According to DFT (PBEsol), the (100) surface of β-MnO2 in P42/mnm (4.5 Å film) (remark: not the ground state) has an IP of 6.66 eV.
At the DFT (PBEsol) level, the Ca₂SnGe(010) surface in Amm2, No. 38 (4.6 Å thick layer) shows an IP of 2.90 eV.
At the DFT (PBE) level, the Ag_Cu defect (3-fold site) in covellite CuS in P6₃/mmc, No. 194 (4.17% Ag doping) shows a density of states within about 0.4 eV of the Fermi energy of 0.311 states/eV per atom.
At the DFT (PBEsol) level, Na₂CdSnTe₄ in I-42m, No. 121 shows a VRH shear modulus G of 6.60 GPa, a Young's modulus (Voigt–Reuss–Hill average) of 18.12 GPa, a C11 of 27.77 GPa, a C12 of 26.44 GPa and a C13 of 11.61 GPa.
According to DFT (PBEsol), the WMo(010) surface in Pmm2, No. 25 (11.1 Å thick layer) has a calculated electronic band gap of 0.00 eV.
According to LAK, Ta₂Si in I4/mcm, No. 140 has a density of states within about 0.4 eV of the Fermi energy of 0.502 states/eV per atom.
At the DFT (LDA) level, the Sn_Sb defect (next to 3 Ga and 1 In) in InGa₂PSb₂ in P3m1, No. 156 (on 1 of 8 sublattice sites) shows a density of states within about 0.4 eV of the Fermi energy of 0.167 states/eV per atom.
At the SCAN level, the θ-Al₂O₃(100) surface (17.4 Å thick layer) shows an E_vac − E_CBM of 2.26 eV. In experiments on Al2O3 (phase not stated), the electron affinity is 1.35 eV.
At the DFT (PBE) level, Ag in Fm-3m shows a density of states within about 0.4 eV of the Fermi energy of 0.276 states/eV per atom, a ħω_p (directional average) of 9.246 eV and an orientationally averaged ρλ figure of merit of 8.318 10⁻¹⁶ Ω m². In experiments on it, the plasma energy is 8.81 eV.
At the DFT (LDA) level, Co3Ni2Si10 in C2/m shows a mean atomic volume of 12.3 Å³/atom.
According to MACE-MPA-0 (machine-learned potential), a sheet of 4H-NbSe₂ in P-6m2, No. 187 (1L) (remark: doubtful: it includes the strain energy of another functional's geometry) has a formation energy of -0.85 eV/atom.
At the PET-OMat-S (machine-learned potential) level, the S_Te defect (6-fold site) in a sheet of Bi₂Te₃ (on 1 of 21 sublattice sites) shows an energy of substitution of -0.12 eV.
According to BLYP, CrMnB8 in C2/m has a density of states within about 0.2 eV of the Fermi energy of 0.166 states/eV per atom.
At the HSE06@PBE level, the AlInGa₄As₆(010) surface in Cm, No. 8 (6.1 Å thick layer) shows a calculated electronic band gap of 0.78 eV.
According to DFT (PBEsol), the beta-Sn(100) surface in I4₁/amd, No. 141 (17.5 Å thick layer) has a density of states within about 0.2 eV of the Fermi energy of 0.530 states/eV per atom.
According to PET-MAD-S 1.6 (machine-learned potential), V₂Al₅ in P4/mbm, No. 127 has a formation energy of -0.23 eV/atom.